Simulation summary

| Formula | Space group | Case | Method | Remark | Result |
|---|---|---|---|---|---|
| NbTa2TiC4(100) | I-4m2 | film 6.6 angstroms in thickness | DFT (PBEsol) | - | density of states within about 0.2 eV of the Fermi energy 0.307 states/eV per atom |
| WNi2 | Immm | (110) surface, 8.5 Å film | DFT (PBEsol) | - | density of states within about 0.2 eV of the Fermi energy 0.639 states/eV per atom |
| La3FeC3 | Cmcm | (001) surface, 13.6 Å film | HSE12s | - | density of states within about 0.2 eV of the Fermi energy 0.311 states/eV per atom; spin polarization near the Fermi level 22.32 %; highest spin moment of any atom 2.260 Bohr magnetons |
| ReMoSe4 | Pmmn | atomically thin sheet, 4-layer stack | rev-vdW-DF2 | - | density of states within about 0.2 eV of the Fermi energy 0.479 states/eV per atom |
| TaRu2Fe | Fm-3m | (110) surface, 8.6 Å film | DFT-LDA | - | density of states within about 0.2 eV of the Fermi energy 0.930 states/eV per atom; spin polarization near the Fermi level -11.95 %; highest spin moment of any atom 2.931 Bohr magnetons |
| Bi2GaIn(110) | C2/m | film 12.8 angstroms in thickness | HSE12s | doubtful | density of states within about 0.2 eV of the Fermi energy 0.348 states/eV per atom |
| CuAu2Sc3(110) | P4/mmm | film 9.4 angstroms in thickness | r2SCAN+rVV10+SOC | - | density of states within about 0.2 eV of the Fermi energy 0.822 states/eV per atom |
| ZnNi2Y(001) | Pmma | film 19.6 angstroms in thickness | HSE06 hybrid DFT | - | density of states within about 0.2 eV of the Fermi energy 0.456 states/eV per atom |
| ZrCoC | P-62m | (10-10) surface, 15.4 Å film | r2SCAN meta-GGA | - | density of states within about 0.2 eV of the Fermi energy 0.236 states/eV per atom; spin polarization near the Fermi level -9.30 %; highest spin moment of any atom 1.587 Bohr magnetons |
| PdPtHfMg(110) | F-43m | film 11.4 angstroms in thickness | HISS | doubtful | density of states within about 0.2 eV of the Fermi energy 0.454 states/eV per atom |
| IrCuLaGe2(100) | I-4m2 | film 8.3 angstroms in thickness | DFT-LDA | - | density of states within about 0.2 eV of the Fermi energy 0.628 states/eV per atom |
| Al2In3P5 | C2/m | - | DFT (PBEsol) | - | density of states within about 0.2 eV of the Fermi energy 0.445 states/eV per atom |
| InAg2Mg2 | - | (100) slab, about 8 Å thick, orientation given in the ordered crystal's axes, with copper in place of the outermost silver | HSE06 hybrid DFT | doubtful | density of states within about 0.2 eV of the Fermi energy 0.327 states/eV per atom |
| MnSi2 | I4/mmm | (001) surface, 7.3 Å film | DFT (PBEsol) | - | density of states within about 0.2 eV of the Fermi energy 0.899 states/eV per atom; highest spin moment of any atom 0.034 Bohr magnetons |
| MoTa5(100) | C2/m | film 9.8 angstroms in thickness | HSE12 | - | density of states within about 0.2 eV of the Fermi energy 0.592 states/eV per atom |
| ScIr2Ga4 | R-3m | (0001) surface, 6.9 Å film | r2SCAN meta-GGA | - | density of states within about 0.2 eV of the Fermi energy 0.579 states/eV per atom |
| Ga2Ni2LaMg(11-20) | P-3m1 | film 4.2 angstroms in thickness | DFT-LDA | - | density of states within about 0.2 eV of the Fermi energy 0.712 states/eV per atom |
| Bi3Pd4 | I4/mmm | - | HSE06 hybrid DFT | - | density of states within about 0.2 eV of the Fermi energy 0.265 states/eV per atom |
| NbAsSe5 | P2_1/m | atomically thin sheet, 1L | DFT-LDA | - | density of states within about 0.2 eV of the Fermi energy 0.384 states/eV per atom |
| SnPd6Sb2(10-10) | P-62m | film 12.9 angstroms in thickness | WC | - | density of states within about 0.2 eV of the Fermi energy 0.392 states/eV per atom |
| Ga2PdRu(110) | P4/mmm | film 8.6 angstroms in thickness | DFT-LDA | - | density of states within about 0.2 eV of the Fermi energy 0.473 states/eV per atom |
| AgZnGaSe3 | Cm | - | PBEsol+D3(BJ) | - | density of states within about 0.2 eV of the Fermi energy 0.038 states/eV per atom |
| Al4Pt4Ba | - | (101) slab, about 8 Å thick, orientation given in the ordered crystal's axes, with gallium in place of the outermost aluminum | r2SCAN meta-GGA | - | density of states within about 0.2 eV of the Fermi energy 0.401 states/eV per atom |
| VCu2S4 | P-42m | atomically thin sheet, 1L | r2SCAN+D3(BJ) | - | density of states within about 0.2 eV of the Fermi energy 0.952 states/eV per atom |
| NbScB3(001) | Cmcm | film 10.9 angstroms in thickness | HSE06 hybrid DFT | - | density of states within about 0.2 eV of the Fermi energy 0.292 states/eV per atom |
| NiNbAs(100) | Pnma | film 6.2 angstroms in thickness | r2SCAN meta-GGA | - | density of states within about 0.2 eV of the Fermi energy 0.694 states/eV per atom |
| ScSrP(100) | P4/nmm | film 10.4 angstroms in thickness | HSE06 hybrid DFT | - | density of states within about 0.2 eV of the Fermi energy 0.514 states/eV per atom |
| Ba6NO3F2 | C2/m | (010) surface, 5.9 Å film | r2SCAN meta-GGA | - | density of states within about 0.2 eV of the Fermi energy 0.339 states/eV per atom |
| Co4CaAs2 | - | (100) slab, about 14 Å thick, orientation given in the ordered crystal's axes, with phosphorus in place of the outermost arsenic | r2SCAN meta-GGA | - | density of states within about 0.2 eV of the Fermi energy 0.684 states/eV per atom; spin polarization near the Fermi level -20.60 %; highest spin moment of any atom 1.781 Bohr magnetons |
| Sn2CuAu2Ni(100) | Immm | film 7.9 angstroms in thickness | DFT (PBEsol) | doubtful | density of states within about 0.2 eV of the Fermi energy 0.383 states/eV per atom |
| Rh3HfGe2(10-10) | P6_3/mmc | film 11.0 angstroms in thickness | r2SCAN+SOC | - | density of states within about 0.2 eV of the Fermi energy 0.368 states/eV per atom |
| Al3GaW3Ge2 | C2 | - | HSE06 hybrid DFT | - | density of states within about 0.2 eV of the Fermi energy 0.219 states/eV per atom |